DFT results

dolomite-type BaB2TiO6 [R-3, No. 148] / GW (G₀W₀@PBE) / calculated smallest direct gap: 4.664 eV
orthorhombic FeCoB2 (iron cobalt boride) [Pmn21, No. 31], +1.5% biaxial (010) strain at constant perpendicular cell length / DFT-PBEsol / mean distance to the nearest neighbour: 1.970 Å / shortest distance from Co to its first shell of neighbours: 2.092 Å / longest distance from Co to its first shell of neighbours: 2.130 Å
orthorhombic LiCuS2 (lithium copper sulfide) [Pnnm, No. 58] / DFT-PBEsol / lattice constant a: 5.843 Å / lattice constant b: 6.521 Å / lattice constant c: 3.359 Å / density: 3.493 g/cm³ / mean distance to the nearest neighbour: 2.303 Å / shortest distance from S to its first shell of neighbours: 2.223 Å
tetragonal LaSi2TaO8 [I-4m2, No. 119] / DFT (r2SCAN) (remark: doubtful) / mean electron effective mass: 2.48 m_e